DFT results

Q: What does TASK give for an O vacancy with added H near the interface of amorphous Al2O3 on SnO(001) (2.7 Å into the SnO from interface 1) (remark: one site in one model; one charge is only metastable; includes a wider rearrangement of the stack; its depth differs with its charge; the same calculation in HSE06 missed its lab check)?
A: The Fermi level position above the SnO VBM where the stable charge state changes between 0 and -1 is 0.50 eV.